With rSCAN, we obtain for SrC₂-I a calculated band-gap energy of 1.98 eV.

With revPBE, we obtain for MgZnF4 [Cmmm] (-2.25% biaxial strain in the (001) plane, other dimensions held) a calculated band-gap energy of 4.97 eV.

Calculations on rhombohedral PbSnAs₂ [R3m, rhombohedral] with PBE+D3(BJ) (remark: doubtful: the gap is so narrow that the bands may be crossed or inverted) yield a calculated band-gap energy of 0.12 eV.

With LDA, we obtain for orthorhombic MgZnO₂ [Pmmn, orthorhombic] (+2% (010) biaxial strain) a calculated band-gap energy of 2.13 eV. Measurements on Mg0.5Zn0.5O (alloy) find a band gap of 4.5 eV (film).